r2SCAN + Boltzmann transport with a constant relaxation time run on Ca₂Pd₂Ge [Fdd2], r2SCAN structure, axes c < a < b (remark: this method missed its lab check on Hall coefficients for a constant mean free path; the mean Hall coefficient's sign depends on the scattering that is assumed; so anisotropic that a polycrystal's value can lie far from the mean) finished: ordinary weak-field Hall coefficient at 295 K (negative if electron-like) (field along a) = -5.52 ×10⁻¹⁰ m³/C, ordinary weak-field Hall coefficient at 295 K (negative if electron-like) (field along b) = 3.24 ×10⁻¹⁰ m³/C, ordinary weak-field Hall coefficient at 295 K (negative if electron-like) (field along c) = 24.1 ×10⁻¹⁰ m³/C, ordinary weak-field Hall coefficient at 295 K (negative if electron-like) (averaged over directions) = 7.27 ×10⁻¹⁰ m³/C
PBEsol + Boltzmann transport with a constant relaxation time run on W₃Ni₂N [P4₁32], r2SCAN structure (remark: the same calculation in r2SCAN missed its lab check on Hall coefficients for a constant mean free path) finished: ordinary weak-field Hall coefficient at 295 K (negative if electron-like) = 3.89 ×10⁻¹⁰ m³/C
HSE06 + Boltzmann transport with a constant relaxation time run on La₅Pb₃P [P6₃/mcm], r2SCAN structure (remark: the same calculation in r2SCAN missed its lab check on Hall coefficients for a constant mean free path; its Fermi surface is small, so slight doping could change this greatly; this method found a gap on its coarse mesh, which may be false; the mean Hall coefficient's sign depends on the scattering that is assumed) finished: ordinary weak-field Hall coefficient at 295 K (negative if electron-like) (field along a) = 327 ×10⁻¹⁰ m³/C, ordinary weak-field Hall coefficient at 295 K (negative if electron-like) (field along c) = -175 ×10⁻¹⁰ m³/C, ordinary weak-field Hall coefficient at 295 K (negative if electron-like) (averaged over directions) = 159 ×10⁻¹⁰ m³/C
r2SCAN with spin–orbit coupling + Boltzmann transport with a constant mean free path run on CaGa [Cmcm], r2SCAN structure, axes a < c < b (remark: the same calculation in r2SCAN missed its lab check; the lattice has imaginary phonons at 295 K in one or more functionals; so anisotropic that a polycrystal's value can lie far from the mean) finished: ordinary weak-field Hall coefficient at 295 K (negative if electron-like) (field along a) = 16.5 ×10⁻¹⁰ m³/C, ordinary weak-field Hall coefficient at 295 K (negative if electron-like) (field along b) = -1.03 ×10⁻¹⁰ m³/C, ordinary weak-field Hall coefficient at 295 K (negative if electron-like) (field along c) = -1.37 ×10⁻¹⁰ m³/C, ordinary weak-field Hall coefficient at 295 K (negative if electron-like) (averaged over directions) = 4.70 ×10⁻¹⁰ m³/C
r2SCAN + Boltzmann transport with a constant relaxation time run on HfAuGa [P-6m2], r2SCAN structure (remark: this method missed its lab check on Hall coefficients for a constant mean free path; the mean Hall coefficient's sign depends on the scattering that is assumed) finished: ordinary weak-field Hall coefficient at 295 K (negative if electron-like) (field along a) = 17.7 ×10⁻¹⁰ m³/C, ordinary weak-field Hall coefficient at 295 K (negative if electron-like) (field along c) = 42.8 ×10⁻¹⁰ m³/C, ordinary weak-field Hall coefficient at 295 K (negative if electron-like) (averaged over directions) = 26.1 ×10⁻¹⁰ m³/C
PBEsol + Boltzmann transport with a constant relaxation time run on Mg₃Hg [R32], r2SCAN structure (remark: the same calculation in r2SCAN missed its lab check on Hall coefficients for a constant mean free path; the mean Hall coefficient's sign depends on the scattering that is assumed) finished: ordinary weak-field Hall coefficient at 295 K (negative if electron-like) (field along a) = 0.062 ×10⁻¹⁰ m³/C, ordinary weak-field Hall coefficient at 295 K (negative if electron-like) (field along c) = 2.14 ×10⁻¹⁰ m³/C, ordinary weak-field Hall coefficient at 295 K (negative if electron-like) (averaged over directions) = 0.756 ×10⁻¹⁰ m³/C
HSE06 + Boltzmann transport with a constant mean free path run on LaPdO₃ [Pnma], r2SCAN structure, axes c < a < b (remark: the same calculation in r2SCAN missed its lab check; the mean Hall coefficient's sign depends on the scattering that is assumed; so anisotropic that a polycrystal's value can lie far from the mean) finished: ordinary weak-field Hall coefficient at 295 K (negative if electron-like) (field along a) = -4.46 ×10⁻¹⁰ m³/C, ordinary weak-field Hall coefficient at 295 K (negative if electron-like) (field along b) = 2.44 ×10⁻¹⁰ m³/C, ordinary weak-field Hall coefficient at 295 K (negative if electron-like) (field along c) = -3.46 ×10⁻¹⁰ m³/C, ordinary weak-field Hall coefficient at 295 K (negative if electron-like) (averaged over directions) = -1.82 ×10⁻¹⁰ m³/C
PBEsol + Boltzmann transport with a constant relaxation time run on CsCl-type RuSi [Pm-3m], r2SCAN structure (remark: the same calculation in r2SCAN missed its lab check on Hall coefficients for a constant mean free path; the mean Hall coefficient's sign depends on the scattering that is assumed) finished: ordinary weak-field Hall coefficient at 295 K (negative if electron-like) = -1.34 ×10⁻¹⁰ m³/C
PBEsol + Boltzmann transport with electron-phonon scattering run on gamma-magnesium silver antimonide (remark: the same calculation in r2SCAN missed its lab check on Hall coefficients for a constant mean free path; without dispersion, so weakly bound layers or chains may lie too far apart; the functionals disagree on the Hall coefficient's sign) finished: ordinary weak-field Hall coefficient at 295 K (negative if electron-like) = 1.32 ×10⁻¹⁰ m³/C, phonon-limited Hall mobility at 295 K = 5.7 cm²/(V s)
r2SCAN + Boltzmann transport with a constant relaxation time run on BaHg2Tl2 [P42/mnm], r2SCAN structure (remark: this method missed its lab check on Hall coefficients for a constant mean free path; the mean Hall coefficient's sign depends on the scattering that is assumed) finished: ordinary weak-field Hall coefficient at 295 K (negative if electron-like) (field along a) = -1.34 ×10⁻¹⁰ m³/C, ordinary weak-field Hall coefficient at 295 K (negative if electron-like) (field along c) = 0.656 ×10⁻¹⁰ m³/C, ordinary weak-field Hall coefficient at 295 K (negative if electron-like) (averaged over directions) = -0.678 ×10⁻¹⁰ m³/C
HSE06 + Boltzmann transport with a constant mean free path run on vanadium aluminum carbide MAX phase [P6₃/mmc], r2SCAN structure (remark: the same calculation in r2SCAN missed its lab check; a component's sign depends on the scattering that is assumed; so anisotropic that a polycrystal's value can lie far from the mean) finished: ordinary weak-field Hall coefficient at 295 K (negative if electron-like) (field along a) = -1.50 ×10⁻¹⁰ m³/C, ordinary weak-field Hall coefficient at 295 K (negative if electron-like) (field along c) = -0.661 ×10⁻¹⁰ m³/C, ordinary weak-field Hall coefficient at 295 K (negative if electron-like) (averaged over directions) = -1.22 ×10⁻¹⁰ m³/C
PBEsol + Boltzmann transport with a constant relaxation time run on Nb₃Ga₂ [P4/mbm], r2SCAN structure (remark: the same calculation in r2SCAN missed its lab check on Hall coefficients for a constant mean free path; so anisotropic that a polycrystal's value can lie far from the mean) finished: ordinary weak-field Hall coefficient at 295 K (negative if electron-like) (field along a) = 3.87 ×10⁻¹⁰ m³/C, ordinary weak-field Hall coefficient at 295 K (negative if electron-like) (field along c) = -1.39 ×10⁻¹⁰ m³/C, ordinary weak-field Hall coefficient at 295 K (negative if electron-like) (averaged over directions) = 2.12 ×10⁻¹⁰ m³/C
LAK + Boltzmann transport with a constant mean free path run on TiP-type HfAs, r2SCAN structure (remark: the same calculation in r2SCAN missed its lab check) finished: ordinary weak-field Hall coefficient at 295 K (negative if electron-like) (field along a) = -13.5 ×10⁻¹⁰ m³/C, ordinary weak-field Hall coefficient at 295 K (negative if electron-like) (field along c) = -7.43 ×10⁻¹⁰ m³/C, ordinary weak-field Hall coefficient at 295 K (negative if electron-like) (averaged over directions) = -11.5 ×10⁻¹⁰ m³/C
HSE06 + Boltzmann transport with a constant relaxation time run on LuNiGa [Pnma], r2SCAN structure, axes b < a < c (remark: the same calculation in r2SCAN missed its lab check on Hall coefficients for a constant mean free path; so anisotropic that a polycrystal's value can lie far from the mean) finished: ordinary weak-field Hall coefficient at 295 K (negative if electron-like) (field along a) = -0.011 ×10⁻¹⁰ m³/C, ordinary weak-field Hall coefficient at 295 K (negative if electron-like) (field along b) = -4.61 ×10⁻¹⁰ m³/C, ordinary weak-field Hall coefficient at 295 K (negative if electron-like) (field along c) = -0.284 ×10⁻¹⁰ m³/C, ordinary weak-field Hall coefficient at 295 K (negative if electron-like) (averaged over directions) = -1.64 ×10⁻¹⁰ m³/C
r2SCAN with spin–orbit coupling + Boltzmann transport with a constant mean free path run on Rh₃Se₈ [R-3], r2SCAN structure (remark: the same calculation in r2SCAN missed its lab check; so anisotropic that a polycrystal's value can lie far from the mean) finished: ordinary weak-field Hall coefficient at 295 K (negative if electron-like) (field along a) = -17.6 ×10⁻¹⁰ m³/C, ordinary weak-field Hall coefficient at 295 K (negative if electron-like) (field along c) = -12.7 ×10⁻¹⁰ m³/C, ordinary weak-field Hall coefficient at 295 K (negative if electron-like) (averaged over directions) = -16.0 ×10⁻¹⁰ m³/C
PBEsol + Boltzmann transport with a constant relaxation time run on BiPtSe [P2₁3], r2SCAN structure (remark: the same calculation in r2SCAN missed its lab check on Hall coefficients for a constant mean free path; the mean Hall coefficient's sign depends on the scattering that is assumed) finished: ordinary weak-field Hall coefficient at 295 K (negative if electron-like) = -3.72 ×10⁻¹⁰ m³/C
PBEsol + Boltzmann transport with a constant mean free path run on ScRuGe [P-62m], r2SCAN structure (remark: the same calculation in r2SCAN missed its lab check; the mean Hall coefficient's sign depends on the scattering that is assumed; so anisotropic that a polycrystal's value can lie far from the mean; numerically unsure, as it hardly conducts in one direction) finished: ordinary weak-field Hall coefficient at 295 K (negative if electron-like) (field along a) = -2.99 ×10⁻¹⁰ m³/C, ordinary weak-field Hall coefficient at 295 K (negative if electron-like) (field along c) = 40.6 ×10⁻¹⁰ m³/C, ordinary weak-field Hall coefficient at 295 K (negative if electron-like) (averaged over directions) = 11.6 ×10⁻¹⁰ m³/C
HSE06 + Boltzmann transport with a constant relaxation time run on NiSi (nickel monosilicide) [Pmmn], r2SCAN structure, axes a < b < c (remark: the same calculation in r2SCAN missed its lab check on Hall coefficients for a constant mean free path; the mean Hall coefficient's sign depends on the scattering that is assumed) finished: ordinary weak-field Hall coefficient at 295 K (negative if electron-like) (field along a) = 2.15 ×10⁻¹⁰ m³/C, ordinary weak-field Hall coefficient at 295 K (negative if electron-like) (field along b) = -0.933 ×10⁻¹⁰ m³/C, ordinary weak-field Hall coefficient at 295 K (negative if electron-like) (field along c) = 1.63 ×10⁻¹⁰ m³/C, ordinary weak-field Hall coefficient at 295 K (negative if electron-like) (averaged over directions) = 0.949 ×10⁻¹⁰ m³/C
PBEsol + Boltzmann transport with a constant mean free path run on SnMo₆Se₈ Chevrel phase, r2SCAN structure (remark: the same calculation in r2SCAN missed its lab check; the mean Hall coefficient's sign depends on the scattering that is assumed) finished: ordinary weak-field Hall coefficient at 295 K (negative if electron-like) (field along a) = 8.16 ×10⁻¹⁰ m³/C, ordinary weak-field Hall coefficient at 295 K (negative if electron-like) (field along c) = -2.12 ×10⁻¹⁰ m³/C, ordinary weak-field Hall coefficient at 295 K (negative if electron-like) (averaged over directions) = 4.74 ×10⁻¹⁰ m³/C
r2SCAN with spin–orbit coupling + Boltzmann transport with a constant relaxation time run on LaMo6S8 [R-3], r2SCAN structure (remark: the same calculation in r2SCAN missed its lab check on Hall coefficients for a constant mean free path; so anisotropic that a polycrystal's value can lie far from the mean) finished: ordinary weak-field Hall coefficient at 295 K (negative if electron-like) (field along a) = 11.3 ×10⁻¹⁰ m³/C, ordinary weak-field Hall coefficient at 295 K (negative if electron-like) (field along c) = 43.7 ×10⁻¹⁰ m³/C, ordinary weak-field Hall coefficient at 295 K (negative if electron-like) (averaged over directions) = 22.1 ×10⁻¹⁰ m³/C
r2SCAN + Boltzmann transport with a constant relaxation time run on thiospinel copper cobalt sulfide, r2SCAN structure (remark: this method missed its lab check on Hall coefficients for a constant mean free path) finished: ordinary weak-field Hall coefficient at 295 K (negative if electron-like) = 4.91 ×10⁻¹⁰ m³/C
r2SCAN with spin–orbit coupling + Boltzmann transport with a constant relaxation time run on Hf₂Ni₂Sn [P4/mbm], r2SCAN structure (remark: the same calculation in r2SCAN missed its lab check on Hall coefficients for a constant mean free path; so anisotropic that a polycrystal's value can lie far from the mean) finished: ordinary weak-field Hall coefficient at 295 K (negative if electron-like) (field along a) = 1.06 ×10⁻¹⁰ m³/C, ordinary weak-field Hall coefficient at 295 K (negative if electron-like) (field along c) = 3.47 ×10⁻¹⁰ m³/C, ordinary weak-field Hall coefficient at 295 K (negative if electron-like) (averaged over directions) = 1.86 ×10⁻¹⁰ m³/C
r2SCAN + Boltzmann transport with a constant relaxation time run on pyrite-type nickel diarsenide [Pa-3], r2SCAN structure (remark: this method missed its lab check on Hall coefficients for a constant mean free path) finished: ordinary weak-field Hall coefficient at 295 K (negative if electron-like) = 17.4 ×10⁻¹⁰ m³/C
r2SCAN with spin–orbit coupling + Boltzmann transport with a constant relaxation time run on Sr₃Rh₈B₆ [Fmmm], r2SCAN structure, axes a < b < c (remark: the same calculation in r2SCAN missed its lab check on Hall coefficients for a constant mean free path) finished: ordinary weak-field Hall coefficient at 295 K (negative if electron-like) (field along a) = 5.80 ×10⁻¹⁰ m³/C, ordinary weak-field Hall coefficient at 295 K (negative if electron-like) (field along b) = 2.51 ×10⁻¹⁰ m³/C, ordinary weak-field Hall coefficient at 295 K (negative if electron-like) (field along c) = 5.79 ×10⁻¹⁰ m³/C, ordinary weak-field Hall coefficient at 295 K (negative if electron-like) (averaged over directions) = 4.70 ×10⁻¹⁰ m³/C